With r2SCAN, we obtain for rhombohedral K6Na6WO6 (potassium sodium tungsten oxide) (R-3, No. 148) a modulus of elasticity in shear of 4 GPa and a Young's modulus of 12 GPa. Calculations on hexagonal Nb4CAs3 (P63/mmc, No. 194) with r2SCAN yield a modulus of elasticity in shear of 122 GPa and a Young's modulus of 301 GPa. Calculations on rhombohedral Mg2PbN (magnesium lead nitride) (R-3m, No. 166) with r2SCAN yield a modulus of elasticity in shear of 28 GPa and a Young's modulus of 73 GPa. Calculations on cubic intermetallic LuSc3Ir4 (Im-3m, No. 229) with r2SCAN yield a modulus of elasticity in shear of 64 GPa and a Young's modulus of 171 GPa. With r2SCAN, we obtain for hexagonal Sc3AlB8 (scandium aluminum boride) (P6/mmm, No. 191) a modulus of elasticity in shear of 186 GPa and a Young's modulus of 426 GPa. With r2SCAN, we obtain for Sr2AgO3 (Immm) a modulus of elasticity in shear of 51 GPa and a Young's modulus of 130 GPa. Calculations on 2H-barium nickelate with r2SCAN yield a modulus of elasticity in shear of 29 GPa and a Young's modulus of 80 GPa. Calculations on SmNiBC (P4/nmm) with r2SCAN yield a modulus of elasticity in shear of 87 GPa and a Young's modulus of 222 GPa. Calculations on tetragonal thorium silicate (ThSiO4) (I41/amd, No. 141) with r2SCAN yield a modulus of elasticity in shear of 61 GPa and a Young's modulus of 164 GPa. Calculations on LiCa4Tl3 (R-3m) with r2SCAN yield a modulus of elasticity in shear of 22 GPa and a Young's modulus of 54 GPa. Calculations on C11H10BN2F3 (P1) with r2SCAN+rVV10 yield a modulus of elasticity in shear of 4 GPa and a Young's modulus of 12 GPa. Calculations on monoclinic B2P2O7F2 (C2, No. 5) with r2SCAN yield a modulus of elasticity in shear of 29 GPa and a Young's modulus of 67 GPa. With r2SCAN, we obtain for monoclinic TlBaMg3V3O12 (C2/c, No. 15) a modulus of elasticity in shear of 46 GPa and a Young's modulus of 119 GPa. With r2SCAN, we obtain for ScHf2N3 (I4/mmm) a modulus of elasticity in shear of 188 GPa and a Young's modulus of 455 GPa. With r2SCAN+rVV10, we obtain for orthorhombic Ag3AuGa4Te8 (silver gold gallium telluride) (P2221, No. 17) a modulus of elasticity in shear of 18 GPa and a Young's modulus of 49 GPa. With r2SCAN+U, we obtain for Na2FeRhO4 (P2/m) a modulus of elasticity in shear of 76 GPa and a Young's modulus of 191 GPa.